r2SCAN+rVV10//rev-vdW-DF2 predicts that the reaction Al(CH3CH(CH2)CH3)2(EtCp)* → Al(CH3CH(CH2)CH3)2* + (EtCp)* on Al/Co-terminated CoAl(110) (remark: the same calculation in rev-vdW-DF2 missed its lab check; the program warned about an electronic state; the slab's lower magnetic state isn't used) has an activation barrier relative to the adsorbed reactant of 0.69 eV.
rev-vdW-DF2 gives the reaction Mo(cyclo[CCHCHCHCH])* → Mo* + cyclo[CCHCHCHCH]* on Si-terminated tetragonal MoSi2(112) (remark: this method missed its lab check) an activation barrier relative to the adsorbed reactant of 3.10 eV.
rev-vdW-DF2 predicts that the reaction Ru(CH3)Cp(CO)* → RuCp(CO)* + CH3* on Ru(0001) (remark: this method missed its lab check) has an activation barrier relative to the adsorbed reactant of 0.05 eV.
r2SCAN+rVV10//rev-vdW-DF2 predicts that the reaction Ta(CH3)* → Ta(CH2)* + H* on Si-terminated TaSi2(10-12) (remark: the same calculation in rev-vdW-DF2 missed its lab check; the barrier may be too low, as DFT didn't follow the whole path) has an activation barrier relative to the adsorbed reactant of 1.16 eV.